DFT results

[optB86b-vdW] SnSSe (S-Sn-Se from the bottom) on ZrS2 bilayer with the ZrS2 layer on AbC and the SnSSe layer on CbA sites, stacking notation starts at the bottom, capitals mark anions, common in-plane lattice imposed on the layers (remark: not checked against measurements): potential step (top vacuum minus bottom vacuum) = 418.1 mV